Formula; System; Theory; Remark; Overall reaction energy per atom removed [eV]
pristine bixbyite In2O3(111) surface; reaction In* + 3 Htfac(g) → In vacancy holding 3 H + In(tfac)3(g) (tfac = trifluoroacetylacetonate) at a top In atom (originally bonded to 5 O), lateral cell area of 1.78 nm²; r²SCAN+rVV10; this method missed its lab check on which materials etch; -1.27